DFT results

[r2SCAN meta-GGA] Ti3Zn2N [P4132]: energy of formation = -0.84 eV per atom
[r2SCAN+U] FeVO4 [I-4]: energy of formation = -2.01 eV per atom [experiment: FeVO4 (P-1): formation enthalpy -277.72 kcal/mol (298 K)]
[r2SCAN meta-GGA] Ba4CuN3 [P2/m]: energy of formation = -0.53 eV per atom
[r2SCAN meta-GGA] TiTa3N6 [Ia-3]: energy of formation = -1.33 eV per atom
[r2SCAN+rVV10] MgTi3Se6 [P21/m]: energy of formation = -1.30 eV per atom
[r2SCAN meta-GGA] Ru4C [R-3m], no spin: energy of formation = 0.14 eV per atom
[r2SCAN+rVV10] Nb2Ni3P4 [Pnma]: energy of formation = -0.72 eV per atom
[r2SCAN+rVV10] PtTi2Te4 [Cm]: energy of formation = -0.67 eV per atom
[r2SCAN meta-GGA] Ga3Al2N5 [P3m1]: energy of formation = -1.04 eV per atom
[r2SCAN meta-GGA] TaSiN3 [C2/m]: energy of formation = -1.13 eV per atom
[r2SCAN meta-GGA] φ-Mn3Al10: energy of formation = -0.21 eV per atom
[r2SCAN meta-GGA] Ag4PaSb3O12 [R3m]: energy of formation = -1.49 eV per atom
[r2SCAN meta-GGA] AlB2-type GdB2: energy of formation = -0.52 eV per atom
[r2SCAN meta-GGA] LaCr3 [I4/mmm]: energy of formation = 0.09 eV per atom
[r2SCAN meta-GGA] YGe3N5 [P21/c]: energy of formation = -0.58 eV per atom
[r2SCAN+rVV10] FeBSe3 [C2/m]: energy of formation = -0.23 eV per atom
[r2SCAN meta-GGA] RaAg2Au4 [C2/m]: energy of formation = -0.30 eV per atom
[r2SCAN meta-GGA] Y2MoO5 [I4/m]: energy of formation = -3.13 eV per atom
[r2SCAN+rVV10] In3Ga2Sb5 [C2]: energy of formation = -0.20 eV per atom
[r2SCAN+rVV10] Ni3AgAs3 [P63/m]: energy of formation = -0.13 eV per atom
[HSE06 hybrid DFT] Sr3ScInSb4 [Pnnm]: energy of formation = -0.99 eV per atom
[r2SCAN+rVV10] InS [P41212]: energy of formation = -0.69 eV per atom [experiment: InS (Pnnm): formation enthalpy -33 kcal/mol (298 K)]
[r2SCAN meta-GGA] BaTiP2 [C2/c]: energy of formation = -1.10 eV per atom
[r2SCAN meta-GGA] InRhTiO5 [P21/c]: energy of formation = -2.05 eV per atom
[r2SCAN meta-GGA] HfMn4 [I4/m]: energy of formation = 0.03 eV per atom
[r2SCAN meta-GGA] Cu5C2S [P-1]: energy of formation = -0.01 eV per atom
[HSE06 hybrid DFT] KLaVWO6 [R-3]: energy of formation = -2.68 eV per atom
[r2SCAN meta-GGA] Ba3WInP4 [P-1]: energy of formation = -0.97 eV per atom
[r2SCAN meta-GGA] FeRuIr [P3m1]: energy of formation = 0.04 eV per atom
[DFT (PBEsol)] Ti5Fe3C [P4/mmm]: energy of formation = -0.49 eV per atom
[HSE06 hybrid DFT] CaRu2O5 [P42/mnm]: energy of formation = -1.55 eV per atom
[r2SCAN meta-GGA] Hf5B2 [C2/m]: energy of formation = -0.45 eV per atom